Q: What does HSE12s give for RuN2 (Pnnm)?
A: The volume is 8.8 Å³/atom.

Task: estimate the DFT-HSE06 result for rhombohedral Ti2Pt2GeSi (No. 160).
Answer: computed band gap 1.67 eV